Compound; Symmetry; Method; DOS near EF (about ±0.4 eV) [states/eV per atom]
TiTaSi4; Amm2; r2SCAN+rVV10; 0.389
Pb3Si3N8; C2; r2SCAN+D3(BJ); 0.028